- S_C–H complex near the SiO2/4H-SiC(11-20) interface, 2.2 Å on the 4H-SiC side of interface 1: HSE06 (remark: one site in one model) spin-only total magnetic moment of the supercell, charge state +2 1 Bohr magnetons, Hirshfeld spin moment of the C atom carrying the most spin, charge state +2 0.55 Bohr magnetons